DFT results

NaTlCl4 (P21/c) / r2SCAN / magnetic moment 0.00 μB per atom
LuIG (Lu<sub>3</sub>Fe<sub>5</sub>O<sub>12</sub>) / r²SCAN+U / bulk modulus 171 GPa